DFT results

PBEsol ΔSCF on r²SCAN+rVV10 geometries gives a C atom (in a molecule with no bond to the surface; bonded to 3 H and N; one of 2 alike) of intact adsorbed 1,3-dimethylimidazol-2-ylidene on (101) surface of α-cristobalite SiO2 bearing 2.4 trimethylsiloxy and 2.4 OH groups per square nanometer (adsorbed at an areal density of 0.61/nm²) (remark: not checked against measurements; one of several forms of this termination) a core-level C 1s binding-energy shift (relative to C bonded to 3 H and N in gaseous IMe) of -0.62 eV.